Calculated properties

Crystal & Symmetry & System & Functional & Remark & Result \\
\hline
SrCu$_{2}$O$_{3}$ & Cmmm, orthorhombic & (001) plane strained biaxially by -2% & RPBE & - & average DOS within approximately ±0.2 eV of the Fermi level 0.323 states/eV per atom; ΔE vs. the undeformed cell 12.57 meV per atom; mean in-plane stress (negative in compression) -7.241 GPa \\
Fe$_{2}$PBi & P$\bar{6}$m2, hexagonal & under 7.5 GPa & DFT-PBEsol & - & average DOS within approximately ±0.2 eV of the Fermi level 1.071 states/eV per atom; average band velocity magnitude at E$_{F}$ 2.165 10⁵ m/s; degree of spin polarisation around E$_{F}$ -63.91 %; maximum site-projected spin moment 0.990 μ_B \\
RuNiAgAl & F$\bar{4}$3m, cubic & - & DFT (r2SCAN) & - & average DOS within approximately ±0.2 eV of the Fermi level 0.984 states/eV per atom; average band velocity magnitude at E$_{F}$ 2.960 10⁵ m/s \\
SrHfP2 & R-3m & at 1 GPa & revPBE & - & average DOS within approximately ±0.2 eV of the Fermi level 0.134 states/eV per atom \\
Mn$_{2}$Fe$_{5}$ & R$\bar{3}$m, rhombohedral & - & DFT-PBE & doubtful & average DOS within approximately ±0.2 eV of the Fermi level 1.749 states/eV per atom \\
epsilon-Cu$_{3}$Sn & Pmmn, orthorhombic & (001) plane strained biaxially by +3.6% & PW91 & - & average DOS within approximately ±0.2 eV of the Fermi level 0.252 states/eV per atom \\
Sc$_{6}$BSnSi & P$\bar{6}$, hexagonal & - & WC & - & average DOS within approximately ±0.2 eV of the Fermi level 1.532 states/eV per atom \\
B2 IrAl & Pm$\bar{3}$m, cubic & under 2.5 GPa & DFT-PBE & - & average DOS within approximately ±0.2 eV of the Fermi level 0.277 states/eV per atom; average band velocity magnitude at E$_{F}$ 4.436 10⁵ m/s \\